[r²SCAN] InSc4YN6 [Cm], -4.5% uniaxial strain along [010]: distance from N to its farthest first-shell neighbor = 2.521 Å, average Poisson strain = 1.265 %
[GLLB-SC] monoclinic HfO2 [P21/c], at 5 GPa: electron effective mass m* = 1.31 m_e